* rock salt AlN with Li on 8.33% of the cation sites and Hf on 16.7% of the cation sites, stress-free, one quasi-random Al36Hf8Li4N48 cell: HSE06 on r2SCAN+rVV10 geometries (remark: not checked against measurements) valence-band-edge shift from the wurtzite phase, referenced to the anions -0.33 eV, E_CBM − E_CBM(wurtzite), aligned at the anions -0.32 eV
* rocksalt Al0.75Sc0.25N co-doped with 8.33% Be on the cation sublattice and 8.33% O on the anion sublattice, stress-free, one quasi-random Al32Sc12Be4N44O4 cell: HSE06 on r2SCAN+rVV10 geometries (remark: not checked against measurements) valence-band-edge shift from the wurtzite phase, referenced to the anions 0.93 eV, E_CBM − E_CBM(wurtzite), aligned at the anions -0.69 eV
* layered hexagonal (held flat) GaN with Sr on 12.5% of the cation sites and Ge on 12.5% of the cation sites, stress-free, one quasi-random Ga36Sr6Ge6N48 cell: HSE06 on r2SCAN+rVV10 geometries (remark: not checked against measurements) valence-band-edge shift from the wurtzite phase, referenced to the anions -0.27 eV, E_CBM − E_CBM(wurtzite), aligned at the anions -0.13 eV
* rocksalt Al0.75Sc0.25N co-doped with 2.08% Hf on the cation sublattice and 2.08% C on the anion sublattice, stress-free, one quasi-random Al35Sc12HfCN47 cell: HSE06 on r2SCAN+rVV10 geometries (remark: not checked against measurements) valence-band-edge shift from the wurtzite phase, referenced to the anions 0.57 eV, E_CBM − E_CBM(wurtzite), aligned at the anions -0.82 eV
* rock-salt AlN co-doped with 8.33 at.% Sr and 8.33 at.% Si (cation basis), stress-free, one quasi-random Al40Sr4Si4N48 cell: HSE06 on r2SCAN+rVV10 geometries (remark: not checked against measurements) valence-band-edge shift from the wurtzite phase, referenced to the anions 0.14 eV, E_CBM − E_CBM(wurtzite), aligned at the anions 0.47 eV
* BeO:Zn (50 cat%), layered hexagonal structure with the layers fixed flat, stress-free, one quasi-random Be24Zn24O48 cell: HSE06 on r2SCAN+rVV10 geometries (remark: not checked against measurements) valence-band-edge shift from the wurtzite phase, referenced to the anions 0.11 eV, E_CBM − E_CBM(wurtzite), aligned at the anions -0.13 eV
* planar-constrained hexagonal h-AlN with 16.7% of the cations replaced by Mg and 16.7% by Sn, stress-free, one quasi-random Al32Mg8Sn8N48 cell: HSE06 on r2SCAN+rVV10 geometries (remark: not checked against measurements) valence-band-edge shift from the wurtzite phase, referenced to the anions 0.59 eV, E_CBM − E_CBM(wurtzite), aligned at the anions 0.38 eV